First-principles data

Crystal	Space group	Case	Method	Remark	Result
4H-SiC	P63mc	Co on Si's site, on the hexagonal site of Si, net spin 4 μB at charge -1 and 3 μB at charge -2	DD-r2SCAN	the spin is unsure; such values missed their lab check	classical (Franck-Condon) emission energy for radiative electron capture at charge -1 1.21 eV; vertical optical ionization energy, electron to the conduction band, initial charge state -2 1.74 eV; E_em^vert (h⁺ capture, initial q = -2) 1.76 eV; vertical optical transition energy for hole ionization at q = -1 2.29 eV
m-hafnium oxide	-	Os substituting for Hf (Os(Hf)), N↑ − N↓ equivalent to 2 μB at q = 0 and 1 μB at q = -1	DFT-HSE06	such energies were too low in their lab check	classical (Franck-Condon) emission energy for radiative electron capture at charge 0 1.33 eV; vertical optical ionization energy, electron to the conduction band, initial charge state -1 3.01 eV
beta-silicon nitride	-	C interstitial (C(i)), N↑ − N↓ equivalent to 1 μB at q = +1 and 2 μB at q = 0, higher-lying local minimum at q = +1	DD-r2SCAN	such values missed their lab check	classical (Franck-Condon) emission energy for radiative electron capture at charge +1 2.65 eV; vertical optical transition energy for hole ionization at q = +1 4.30 eV
Si (silicon)	-	Sn-S pair (Sn(Si)–S(Si)), N↑ − N↓ equivalent to 0 μB at q = +2 and 1 μB at q = +1	DFT-r2SCAN	such energies were too low in their lab check	classical (Franck-Condon) emission energy for radiative electron capture at charge +2 0.45 eV; vertical optical ionization energy, electron to the conduction band, initial charge state +1 0.51 eV; E_em^vert (h⁺ capture, initial q = +1) 0.26 eV; vertical optical transition energy for hole ionization at q = +2 0.32 eV
GaN (gallium nitride)	-	Mo substituting for Ga (Mo(Ga)), N↑ − N↓ equivalent to 1 μB at q = +2 and 2 μB at q = +1	DFT-r2SCAN	such energies were too low in their lab check	classical (Franck-Condon) emission energy for radiative electron capture at charge +2 0.97 eV; vertical optical ionization energy, electron to the conduction band, initial charge state +1 2.10 eV; E_em^vert (h⁺ capture, initial q = +1) 0.26 eV; vertical optical transition energy for hole ionization at q = +2 1.40 eV
α-quartz SiO2	P3221	Zn on Si's site, net spin 1 μB at charge +1 and 0 μB at charge 0, in a metastable form at charge +1	DD-r2SCAN	it has rearranged away from the named sites; the same atoms are lower as another defect; such values missed their lab check	classical (Franck-Condon) emission energy for radiative electron capture at charge +1 5.99 eV; vertical optical ionization energy, electron to the conduction band, initial charge state 0 9.58 eV; E_em^vert (h⁺ capture, initial q = 0) 1.00 eV; vertical optical transition energy for hole ionization at q = +1 4.59 eV